DFT results

Calculations on a surface O atom (bonded to H and 2 Al, and to Zr of the adsorbate; donating an H bond to O; 0.1 Å above the adsorbate-free surface's top heavy atom) beside intact adsorbed Zr(NMe2)4 on hydroxylated α-Al2O3(0001), with 15.3 bridging OH per nm² (coverage 0.73 per nm²) with r2SCAN ΔSCF on r2SCAN+rVV10 geometries (remark: its lab check passed, but had no case like this) yield a core-level O 1s binding energy (from the vacuum level of the adsorbate-free surface, calibrated to one measured line) of 535.71 eV, a core-level O 1s binding-energy shift (relative to the substrate's own line) of 1.47 eV, an initial-state part of the O 1s shift (relative to the substrate's own line) of 1.21 eV and a final-state (screening) part of the O 1s shift (relative to the substrate's own line) of 0.26 eV.

With HSE06 ΔSCF on r2SCAN+rVV10 geometries, we obtain for a surface O atom (bonded to 3 Hf, and to Hf of the adsorbate; 1.3 Å below the adsorbate-free surface's top heavy atom) beside intact adsorbed HfF4 on hydroxylated monoclinic HfO2(-111), with 2.3 terminal OH and 2.3 bridging OH per nm² (coverage 0.76 per nm²) (remark: its lab check passed, but had no case like this) a core-level O 1s binding energy (from the vacuum level of the adsorbate-free surface, calibrated to one measured line) of 535.32 eV and a core-level O 1s binding-energy shift (relative to the substrate's own line) of 0.13 eV.

With PBEsol ΔSCF on r2SCAN+rVV10 geometries, we obtain for an O atom (in C2HO3Ru; bonded to H and Ru; accepting an H bond from O) of the adsorbed product of the step O-Ru(C5H5)(CO)2* + H2O → O-Ru(OH)(CO)2* + CpH (earlier: RuCpEt(CO)2 binds at O-H and loses Et as C2H6) on α-cristobalite SiO2(101) with 4.9 single silanols per nm² (coverage 0.61 per nm²) (remark: its lab check passed, but had no case like this; the product may have lower forms) a core-level O 1s binding energy (from the vacuum level of the adsorbate-free surface, calibrated to one measured line) of 537.83 eV and a core-level O 1s binding-energy shift (relative to the substrate's own line) of -0.11 eV.

With r2SCAN ΔSCF, we obtain for an O atom (bonded to 1 Ta at 1.88 Å and 1 Hf at 2.04 Å with an angle of 109°; 1.8 Å into the amorphous HfO2 from the electrode's outer plane) in a stack of TaN(001)/a-HfO2/TaN(001) stack with 4.8 extra O atoms per nm² (remark: atoms' shifts narrowly missed their lab check; one small model of the interface; the stack has a lower, rebuilt form; the oxide's binding energies are probably too high) a core-level O 1s binding energy (from the Fermi level, calibrated to one measured line) of 529.95 eV.

Calculations on an O atom (bonded to H and C, and to Ru of the surface) of intact adsorbed CF3COOH on bare Ru(0001) (coverage 0.99 per nm²) with PBEsol ΔSCF on r2SCAN+rVV10 geometries (remark: its lab check passed, but had no case like this) yield a core-level O 1s binding energy (from the Fermi level, calibrated to one measured line) of 532.57 eV.

With HSE06 ΔSCF on r2SCAN+rVV10 geometries, we obtain for a surface O atom (bonded to 3 Ti; 2.5 Å below the surface's top heavy atom; one of 6 alike) of fluorinated anatase TiO2(101), with 5.2 terminal F and 5.2 bridging F per nm² (remark: its lab check passed, but had no case like this) a core-level O 1s binding energy (from the vacuum level, calibrated to one measured line) of 537.82 eV and a core-level O 1s binding-energy shift (relative to the substrate's own line) of 0.28 eV.

Calculations on an O atom (bonded to H and S) of intact adsorbed MeSO3H on clean Mo(110) surface (surface coverage 0.89 nm⁻²) with r2SCAN ΔSCF on r2SCAN+rVV10 geometries (remark: its lab check passed, but had no case like this; at best metastable, as a reacted form is lower) yield a core-level O 1s binding energy (from the Fermi level, calibrated to one measured line) of 533.88 eV.

Calculations on a surface O atom (bonded to 2 Ta, and to Ti of the adsorbate; 2.6 Å below the adsorbate-free surface's top heavy atom) beside the adsorbed product of the step O-H* + Ti(NMe2)4 → O-Ti(NMe2)3* + HNMe2 on a-Ta2O5 with OH coverage of 4.7 nm⁻² (surface coverage 0.79 nm⁻²) with HSE06 ΔSCF on r2SCAN+rVV10 geometries (remark: its lab check passed, but had no case like this; one small patch, and a learned potential made the glass; the surface is metastable, as it has a lower form; the product may have lower forms) yield a core-level O 1s binding energy (from the vacuum level of the adsorbate-free surface, calibrated to one measured line) of 535.42 eV and a core-level O 1s binding-energy shift (relative to the substrate's own line) of 0.10 eV.

With r2SCAN ΔSCF on r2SCAN+rVV10 geometries, we obtain for an O atom (in C2H5O; bonded to C, and to Si of the surface) of reacted EtOH (split into C2H5O (on Si) and H (on N)) on β-Si3N4 (0001) surface without adsorbates (surface coverage 0.67 nm⁻²) (remark: its lab check passed, but had no case like this; the surface is metastable, as it has a lower form; other products may be lower) a core-level O 1s binding energy (from the vacuum level of the adsorbate-free surface, calibrated to one measured line) of 537.10 eV.

Calculations on an O atom (bonded to H and C, and to Mg of the surface) of intact adsorbed HCOOH on clean (100)-oriented MgO surface (surface coverage 0.71 nm⁻²) with PBEsol ΔSCF on r2SCAN+rVV10 geometries (remark: at best metastable, as a reacted form is lower) yield a core-level O 1s binding energy (from the vacuum level of the adsorbate-free surface, calibrated to one measured line) of 537.23 eV and a core-level O 1s binding-energy shift (relative to the substrate's own line) of 3.19 eV.

With r2SCAN ΔSCF on r2SCAN+rVV10 geometries, we obtain for an O atom (in C3NiO3; bonded to C; one of 3 alike) of reacted Ni(CO)4 (split into C3NiO3 (on Ni and Si) and CO (on Ni)) on clean NiSi(010) (Pnma setting, b the shortest axis) (surface coverage 0.89 nm⁻²) (remark: its lab check passed, but had no case like this; the thin slab distorts; the surface is metastable, as it has a lower form; other products may be lower) a core-level O 1s binding energy (from the Fermi level, calibrated to one measured line) of 532.83 eV.

Calculations on an O atom (bonded to 3 Al at 1.74 to 1.82 Å; 3.9 Å into the amorphous Al2O3 from the electrode's outer plane) in a stack of TiN(001)/amorphous Al2O3/TiN(001) with LAK ΔSCF on r2SCAN geometries (remark: atoms' shifts narrowly missed their lab check; one small model of the interface; the stack has a lower, rebuilt form; the oxide's binding energies are probably too high) yield a core-level O 1s binding energy (from the Fermi level, calibrated to one measured line) of 532.87 eV.

Calculations on an O atom (bonded to C and As; one of 3 alike) of gaseous triethoxyarsine (As(OEt)3) (in the isolated-molecule limit) with PBEsol ΔSCF on r2SCAN+rVV10 geometries (remark: its lab check passed, but lacked some of these elements) yield a core-level O 1s binding energy (from the vacuum level, calibrated to one measured line) of 537.45 eV and a core-level O 1s binding-energy shift (relative to O bonded to 2 H in gaseous H2O) of -2.45 eV.

With HSE06 ΔSCF on r2SCAN+rVV10 geometries, we obtain for a surface O atom (bonded to 3 Zr, and to Zr of the adsorbate; 0.9 Å below the adsorbate-free surface's top heavy atom) beside the adsorbed product of the step O-Zr(C5H5)(NMe2)2* + H2O → O-Zr(C5H5)(NMe2)(OH)* + HNMe2 (earlier: ZrCp(NMe2)3 binds at O-H and loses NMe2 as HNMe2) on monoclinic ZrO2(-111) hydroxylated to 4.5 bridged OH groups/nm² (surface coverage 0.75 nm⁻²) (remark: its lab check passed, but had no case like this; the product may have lower forms) a core-level O 1s binding energy (from the vacuum level of the adsorbate-free surface, calibrated to one measured line) of 534.61 eV and a core-level O 1s binding-energy shift (relative to the substrate's own line) of -0.02 eV.

With r2SCAN ΔSCF, we obtain for an O atom (bonded to 1 Al at 1.84 Å and 2 Hf at 2.04 to 2.22 Å; bonded to the added Al; 2.0 Å into the monoclinic HfO2(010) from the electrode's outer plane) at Al on Ti's site (in the electrode's outer plane) in a stack of MIM structure with a monoclinic HfO2(010) dielectric, TiN(001) electrodes and 3.7 × 10¹⁴ cm⁻² of excess O (remark: atoms' shifts narrowly missed their lab check; one small model of the interface; the oxide's binding energies are probably too high) a core-level O 1s binding energy (from the Fermi level, calibrated to one measured line) of 530.68 eV.

With PBEsol ΔSCF on r2SCAN+rVV10 geometries, we obtain for a surface O atom (bonded to 3 Y; 0.3 Å below the surface's top heavy atom; one of 12 alike) of bare bixbyite Y2O3(111) (remark: its lab check passed, but had no case like this) a core-level O 1s binding energy (from the vacuum level, calibrated to one measured line) of 533.34 eV and a core-level O 1s binding-energy shift (relative to the substrate's own line) of -0.70 eV.